Calculated properties

ordered SnS1.5Se0.5, freestanding sheet / DFT-PBEsol / avg. NN distance r_NN 2.631 Å / geometric thickness (center to center of the outermost atoms) 3.347 Å / a-axis lattice constant 3.606 Å / unit-cell parameter b 6.240 Å / ⟨d_NN⟩ (Sn site, 6-fold coordination) 2.644 Å
SnHfSiO6 in #3, at the lattice parameters of SnGeSiO6 / DFT (LDA) / avg. NN distance r_NN 1.721 Å / ⟨d_NN⟩ (Hf site, 4-fold coordination) 1.880 Å